Computed values

BaCo₂Ga₅ (space group Immm, No. 71), (100) surface plane, 4.0 Å thick film
functional: DFT (r2SCAN)
nearest-neighbor distance averaged over all atoms: 2.444 Å
slab thickness between the outermost nuclei: 3.308 Å
shortest interatomic distance: 2.312 Å